Simulation summary

We ran r2SCAN+D3(BJ) on C3H6Se [P21/c] and found that its cell volume per atom is 10 A^3/atom.

When VMo$_{5}$ intermetallic [No. 65] is calculated with r²SCAN, the cell volume per atom is 15 A^3/atom.